Crystal & System & Method & Remark & Result \\
\hline
a-HfO2 with an OH site density of 6.7 sites/nm² & reaction [C3H3N2]H* + HfCl4 → [C3H3N2]HfCl3* + HCl at a full inhibitor layer of imidazole (bound by imidazole + OH* → C3H3N2* + H2O; 3.3 per nm²), 1.19 nm² cell & HSE06-D3(BJ)//r2SCAN+rVV10 & not checked against measurements; one patch of a glass that a learned potential made & reaction energy (from the separated reactants to the separated products) -0.73 eV \\
bare W(110) surface & reaction Hf(NMe2)4 → C8H23HfN4* + H* (by C-H scission; Hf(NMe2)4 = tetrakis(dimethylamido)hafnium) at a full inhibitor layer of butanethiol (bound by BuSH → C4H9S* + ½ H2; 6.1 per nm²), less one molecule per cell,, 1.48 nm² cell & optB88-vdW//r2SCAN+rVV10 & not checked against measurements; a product has no bond to the surface, and might desorb; the reference layer relaxed to a lower form & reaction energy (from the separated reactants to the adsorbed products) 0.22 eV \\
a-SiO2 with an OH site density of 4.1 sites/nm² & reaction CoCp(CO)2 → Co(C5H5)(CO)* + CO (CoCp(CO)2 = dicarbonyl(cyclopentadienyl)cobalt) at a full inhibitor layer of acetic acid (bound by AcOH + OH* → C2H3O2* + H2O; 3.4 per nm²), 1.45 nm² cell & r2SCAN+rVV10 & not checked against measurements; one patch of a glass that a learned potential made; the slab has a lower form & reaction energy (from the separated reactants to the adsorbed products) 1.76 eV; reaction energy (from the separated reactants to the separated products) 1.92 eV \\
Si0.5Ge0.5(100) with Si-OH and Ge-H on every dimer, zigzagging between the two sides of the row & reaction Ge-H* + Hf(NMe2)4 → Ge-Hf(NMe2)3* + HNMe2 (Hf(NMe2)4 = tetrakis(dimethylamido)hafnium), 1.22 nm² cell & HSE06-D3(BJ)//r2SCAN+rVV10 & not checked against measurements; one random arrangement of the alloy & reaction energy (from the separated reactants to the adsorbed products) -1.51 eV; reaction energy (from the separated reactants to the separated products) -0.65 eV; reaction energy (from the separated reactants to the separated products, with the surface annealed) -0.82 eV; desorption energy of the gaseous product 0.86 eV \\
bare Cu(111) & reaction Ru(dmpd)2 → C14H21Ru* + H* (by C-H scission; Ru(dmpd)2 = bis(2,4-dimethylpentadienyl)ruthenium) at a full inhibitor layer of butanethiol (bound by BuSH → C4H9S* + ½ H2; 6.1 per nm²), less one molecule per cell,, 1.48 nm² cell & rev-vdW-DF2//r2SCAN+rVV10 & not checked against measurements; a product has no bond to the surface, and might desorb; a surface atom is drawn up, over an unknown barrier & reaction energy (from the separated reactants to the adsorbed products) 1.71 eV \\
clean TiN (100) facet & reaction C2H6ClSi* → CH3* + CH3ClSi* at a full inhibitor layer of dichlorodimethylsilane (bound by SiMe2Cl2 → SiC2H6Cl* + Cl*; 1.7 per nm²), 1.78 nm² cell & RPBE//r2SCAN+rVV10 & r2SCAN+rVV10 missed its lab check on layers' densities and losses; the products may lie far above their lowest places & reaction energy (to the adsorbed products) 1.60 eV \\
bare Ru(0001) surface & reaction Ru(acac)3 → C15H20O6Ru* + H* (by C-H scission; Ru(acac)3 = tris(acetylacetonato)ruthenium) at a full inhibitor layer of butanethiol (bound by BuSH → C4H9S* + ½ H2; 5.7 per nm²), less one molecule per cell,, 1.57 nm² cell & r2SCAN+rVV10 & not checked against measurements; a product has no bond to the surface, and might desorb & reaction energy (from the separated reactants to the adsorbed products) -0.11 eV \\
NH2/H-terminated Si(100)-(2×1) (one of each per dimer, all NH2 on the same side of the dimer row) & reaction Si-H* + Hf(MeCp)2Me(OMe) → Si-Hf(MeCp)2(OMe)* + CH4 (Hf(MeCp)2Me(OMe) = methoxo(methyl)bis(methylcyclopentadienyl)hafnium), 1.18 nm² cell & rev-vdW-DF2//r2SCAN+rVV10 & not checked against measurements; the gaseous product is hardly bound there & reaction energy (from the separated reactants to the adsorbed products) -0.14 eV \\
w-CoO(0001) with a bridging OH density of 5.7 × 10¹⁴ cm⁻² (Co native oxide model) & reaction HfCl4 → HfCl3* + Cl* at a full inhibitor layer of butylphosphonic acid (bound by BuPO3H2 → PC4H10O3* + H*; 2.8 per nm²), less one molecule per cell,, 1.40 nm² cell & rev-vdW-DF2//r2SCAN+rVV10 & not checked against measurements; in the adsorbed product the ligand only bridges to the surface; this method nearly closes the oxide's gap & reaction energy (from the separated reactants to the adsorbed products) -2.50 eV \\
a-Al2O3 with an OH site density of 7.2 sites/nm² & reaction O-[C8H11O2Si]* + MoO2Cl2 → O-MoO2Cl* + [C8H11O2Si]Cl at a full inhibitor layer of trimethoxy(phenyl)silane (bound by SiPh(OMe)3 + H* → SiC8H11O2* + CH4O; 1.8 per nm²), less one molecule per cell,, 1.11 nm² cell & optB88-vdW//r2SCAN+rVV10 & not checked against measurements; one patch of a glass that a learned potential made; the slab has a lower form & reaction energy (from the separated reactants to the adsorbed products) -0.59 eV \\
clean TiC (100) facet & reaction C4H9S* → C4H9* + S* at a full inhibitor layer of butanethiol (bound by BuSH → C4H9S* + H*; 2.5 per nm²), 1.21 nm² cell & r2SCAN+rVV10 & this method missed its lab check on layers' densities and losses; a product that is written as adsorbed lies loose; the products may lie far above their lowest places & reaction energy (to the adsorbed products) 0.55 eV \\
hydroxylated monoclinic ZrO2(-111), with 4.5 bridging OH per nm², carrying the product of O-H* + MoCp2H2 → O-MoH2(C5H5)* + CpH & reaction MoH2(C5H5)* + H2 → MoH3* + CpH, 1.33 nm² cell & optB88-vdW//r2SCAN+rVV10 & not checked against measurements & reaction energy (from the separated reactants to the adsorbed products) 0.17 eV; reaction energy (from the separated reactants to the separated products) 1.71 eV; desorption energy of the gaseous product 1.53 eV \\
uncovered cubic TaN(100) in a distorted form & reaction MoOF4 → MoOF3* + F*, 1.54 nm² cell & rev-vdW-DF2//r2SCAN+rVV10 & not checked against measurements; its electronic state is in doubt; the ideal slab's distortion is peculiar to this cell & reaction energy (from the separated reactants to the adsorbed products) -6.07 eV \\
bare Mo(110) surface & reaction [C4H9S]* + MoO2Cl2 → Cl* + [C4H9S]MoO2Cl* at a full inhibitor layer of butanethiol (bound by BuSH → C4H9S* + ½ H2; 5.9 per nm²), less one molecule per cell,, 1.54 nm² cell & rev-vdW-DF2//r2SCAN+rVV10 & not checked against measurements & reaction energy (from the separated reactants to the adsorbed products) -2.97 eV; reaction energy (from the separated reactants to the separated products) 1.07 eV \\
AlN(0001), with NH2 on three in four of the top Al atoms and NH3 on the rest, carrying the product of N-H* + Ru(cymene)(chd) → N-Ru(cymene)(chd·H)* & reaction Ru(cymene)(chd·H)* + H2 → RuH(cymene)* + chd·H2, 1.00 nm² cell & r2SCAN+rVV10 & not checked against measurements; the polar slab has an unscreened field; the precursor's own reaction is doubtful & reaction energy (from the separated reactants to the adsorbed products) -0.99 eV; reaction energy (from the separated reactants to the separated products) -0.13 eV; reaction energy (from the separated reactants to the separated products, with the surface annealed) -0.44 eV; desorption energy of the gaseous product 0.87 eV \\
a-MoO3 surface (4.1 OH nm⁻²) representing the native oxide of molybdenum & reaction [C2H5O]* + Ru(EtCp)2 → EtCp* + [C2H5O]Ru(EtCp) (Ru(EtCp)2 = bis(ethylcyclopentadienyl)ruthenium) at a full inhibitor layer of ethanol (bound by EtOH + OH* → C2H5O* + H2O; 3.4 per nm²), less one molecule per cell,, 1.46 nm² cell & HSE06-D3(BJ)//r2SCAN+rVV10 & not checked against measurements; one patch of a glass that a learned potential made & reaction energy (from the separated reactants to the separated products) 2.41 eV \\
disordered RuO2 layer on Ru(0001), with 3.8 OH per nm² (a model of ruthenium's native oxide) & reaction Mo(NtBu)2(NMe2)2 → Mo(NtBu)2(NMe2)* + NMe2* (Mo(NtBu)2(NMe2)2 = bis(tert-butylimido)bis(dimethylamido)molybdenum), 1.57 nm² cell & rev-vdW-DF2//r2SCAN+rVV10 & not checked against measurements; a structure isn't fully relaxed; its electronic state is in doubt; one patch of a glass that a learned potential made & reaction energy (from the separated reactants to the adsorbed products, with the surface annealed) -2.19 eV \\